Computed values

* the gas-phase dissociation LaEt2(NH2)⁻ → LaEt(NH2) + C2H5⁻: ωB97M-V//ωB97X-D3(BJ) (remark: not checked against measurements) dissociation energy at 0 K 3.08 eV
* gas-phase dissociation WO2(OtBu)2⁻ → WO(OtBu)2⁻ + O: ωB97M-V//ωB97X-D3(BJ) (remark: not checked against measurements) dissociation energy at 0 K 7.18 eV
* gas-phase dissociation LaCp2H⁺ (rearranged) → LaCp2 + H⁺: ωB97M-V//ωB97X-D3(BJ) (remark: not checked against measurements) dissociation energy at 0 K 9.89 eV
* the gas-phase dissociation TeMe(NEt2)⁻ (in loosely held pieces) → Te(NEt2) + CH3⁻: ωB97M-V//ωB97X-D3(BJ) (remark: not checked against measurements) dissociation energy at 0 K 2.40 eV
* gas-phase dissociation Se(NH2)(OtBu)⁺ → Se(OtBu) + NH2⁺: ωB97M-V//ωB97X-D3(BJ) (remark: not checked against measurements) dissociation energy at 0 K 5.85 eV
* gas-phase dissociation SbCl2(NHtBu)⁻ → SbCl2⁻ + NHtBu: ωB97M-V//ωB97X-D3(BJ) (remark: not checked against measurements; a ground state's spin is unsure) dissociation energy at 0 K 2.30 eV
* gas-phase dissociation Cu(acac)(thf)⁺ → Cu(thf) + acac⁺ (rearranged), acac: acetylacetonato, thf: tetrahydrofuran: ωB97M-V//ωB97X-D3(BJ) (remark: not checked against measurements) dissociation energy at 0 K 5.92 eV
* gas-phase dissociation NbF5(NCMe)⁻ (in loosely held pieces) → NbF5⁻ + MeCN, NCMe: acetonitrile: ωB97M-V//ωB97X-D3(BJ) (remark: not checked against measurements; the ion may have a lower form) dissociation energy at 0 K 0.52 eV
* gas-phase dissociation Nb(O)H(OiPr)2⁺ (rearranged) → NbH(OiPr)2 + O⁺: ωB97M-V//ωB97X-D3(BJ) (remark: not checked against measurements) dissociation energy at 0 K 14.29 eV
* gas-phase dissociation SeCl(NMe2)⁺ → SeCl + NMe2⁺ (rearranged): ωB97M-V//ωB97X-D3(BJ) (remark: not checked against measurements; the ion is at best metastable) dissociation energy at 0 K -0.11 eV
* the gas-phase dissociation Co(CO)(NO)(py)⁺ → Co(CO)(NO)⁺ + pyridine, py: pyridine: ωB97M-V//ωB97X-D3(BJ) (remark: not checked against measurements; spin-contaminated) dissociation energy at 0 K 2.26 eV
* the gas-phase dissociation WO(NMe2)2⁺ → WO(NMe2) + NMe2⁺ (rearranged): ωB97M-V//ωB97X-D3(BJ) (remark: not checked against measurements) dissociation energy at 0 K 3.51 eV
* gas-phase dissociation PtCl2(cod)⁺ → PtCl(cod) + Cl⁺, cod: 1,5-cyclooctadiene: ωB97M-V//ωB97X-D3(BJ) (remark: not checked against measurements) dissociation energy at 0 K 7.77 eV
* gas-phase dissociation MnCp(CO)(PH3)⁻ → MnCp(PH3)⁻ (as loosely held pieces) + CO: ωB97M-V//ωB97X-D3(BJ) (remark: not checked against measurements) dissociation energy at 0 K 0.78 eV
* gas-phase dissociation YH(OiPr)2⁺ (rearranged) → YH(OiPr) + OiPr⁺ (rearranged): ωB97M-V//ωB97X-D3(BJ) (remark: not checked against measurements) dissociation energy at 0 K 3.43 eV
* the gas-phase dissociation Sb(SMe)3⁻ → Sb(SMe)2⁻ + SMe: ωB97M-V//ωB97X-D3(BJ) (remark: not checked against measurements) dissociation energy at 0 K 1.36 eV
* gas-phase dissociation NbCl5(SMe2)⁻ → NbCl4(SMe2) + Cl⁻: ωB97M-V//ωB97X-D3(BJ) (remark: not checked against measurements) dissociation energy at 0 K 2.30 eV
* gas-phase dissociation ScCp2H⁻ → ScCpH + Cp⁻: ωB97M-V//ωB97X-D3(BJ) (remark: not checked against measurements) dissociation energy at 0 K 2.87 eV
* the gas-phase dissociation CoF(iPr-amd)⁻ → Co(iPr-amd)⁻ + F, iPr-amd: N,N'-diisopropylacetamidinato: ωB97M-V//ωB97X-D3(BJ) (remark: not checked against measurements; a ground state's spin is unsure) dissociation energy at 0 K 5.96 eV
* the gas-phase dissociation MoCl5(py)⁺ → MoCl4(py)⁺ + Cl, py: pyridine: ωB97M-V//ωB97X-D3(BJ) (remark: not checked against measurements; far from the other functionals) dissociation energy at 0 K 1.13 eV
* gas-phase dissociation P(OH)(OiPr)2⁻ (in loosely held pieces) → P(OH)(OiPr)⁻ (as loosely held pieces) + OiPr: ωB97M-V//ωB97X-D3(BJ) (remark: not checked against measurements; a ground state's spin is unsure) dissociation energy at 0 K 3.60 eV
* H⁺ elimination from MgH(NiPr2)⁺ in vacuum to yield Mg(NiPr2): ωB97M-V//ωB97X-D3(BJ) (remark: not checked against measurements) dissociation energy at 0 K 9.60 eV
* the gas-phase dissociation ScCl2(OSiMe3)⁺ → ScCl(OSiMe3) + Cl⁺: ωB97M-V//ωB97X-D3(BJ) (remark: not checked against measurements) dissociation energy at 0 K 8.88 eV
* the gas-phase dissociation Fe(chd)(CO)3⁺ → Fe(CO)3 + chd⁺, chd: 1,3-cyclohexadiene: ωB97M-V//ωB97X-D3(BJ) (remark: not checked against measurements; the double hybrid and the other functionals disagree) dissociation energy at 0 K 3.20 eV
* gas-phase dissociation AsCl2(OiPr)⁺ → AsCl(OiPr) + Cl⁺: ωB97M-V//ωB97X-D3(BJ) (remark: not checked against measurements; the ion is at best metastable) dissociation energy at 0 K 6.63 eV
* gas-phase dissociation La(SiMe3)Cl2⁺ → La(SiMe3)Cl + Cl⁺: ωB97M-V//ωB97X-D3(BJ) (remark: not checked against measurements) dissociation energy at 0 K 11.69 eV
* gas-phase dissociation PH(NEtMe)2⁺ → PH(NEtMe)⁺ + NEtMe: ωB97M-V//ωB97X-D3(BJ) (remark: not checked against measurements) dissociation energy at 0 K 2.14 eV
* gas-phase dissociation BMe3(thf)⁺ → BMe2(thf)⁺ + CH3, thf: tetrahydrofuran: ωB97M-V//ωB97X-D3(BJ) (remark: not checked against measurements) dissociation energy at 0 K 0.06 eV
* gas-phase dissociation Y(NEtMe)2(OH)⁺ (rearranged) → Y(NEtMe)2 + OH⁺: ωB97M-V//ωB97X-D3(BJ) (remark: not checked against measurements) dissociation energy at 0 K 11.79 eV
* gas-phase dissociation MnCp(CO)(CNMe)⁺ → Mn(CO)(CNMe) + Cp⁺, CNMe: methyl isocyanide: ωB97M-V//ωB97X-D3(BJ) (remark: not checked against measurements; far from the other functionals; a ground state's spin is unsure) dissociation energy at 0 K 6.49 eV
* gas-phase dissociation NbHEt4⁺ (rearranged) → NbEt4 + H⁺: ωB97M-V//ωB97X-D3(BJ) (remark: not checked against measurements) dissociation energy at 0 K 10.01 eV
* gas-phase dissociation Ti(CH2tBu)Cl3⁻ → Ti(CH2tBu)Cl2 + Cl⁻: ωB97M-V//ωB97X-D3(BJ) (remark: not checked against measurements) dissociation energy at 0 K 2.96 eV